Computed values

Crystal  Case  Functional  Remark  ΔEf (q = -2, EF = E_VBM) at a hydrostatic volume change ΔV/V0 = -1.5% [meV]  ΔEf (q = -2, EF = E_VBM) at a hydrostatic volume change ΔV/V0 = +1.5% [meV]  Change in defect formation energy at -2% biaxial strain in the (001) plane for charge state -2, with the Fermi level at the VBM [meV]  Change in defect formation energy at +2% biaxial strain in the (001) plane for charge state -2, with the Fermi level at the VBM [meV]  E_form(ε = -1%) − E_form(ε = 0), uniaxial σ ∥ [100], q = -2, EF = EV, lowest-energy orientation [meV]  E_form(ε = +1%) − E_form(ε = 0), uniaxial σ ∥ [100], q = -2, EF = EV, lowest-energy orientation [meV]
4H-silicon carbide  vanadium on the Si site complexed with Be on the Si site, in its lowest form at each charge  HSE  not checked against measurements  61  -65  74  -493  -89  -139